DFT results

* Cu3Pd2Y2 (space group C2/m): r²SCAN formation energy per atom -0.52 eV per atom
* Ag2Ba3 (space group R-3), Li_Ag, 1 in 12: optB88-vdW (remark: doubtful: it includes the strain energy of another functional's geometry) substitutional energy 0.87 eV
* HfZrC (space group P3m1), neutral Zr vacancy, 27-atom cell: mBEEF electronic density of states near the Fermi level (within about 0.4 eV) 0.700 states/eV per atom
* Mg3HfNi4 (space group P4/mmm), neutral Mg vacancy (next to 1 Hf, 5 Mg and 8 Ni), 32-atom cell, from the pure elements: SevenNet-l3i5 (machine-learned potential) formation energy E_f 1.83 eV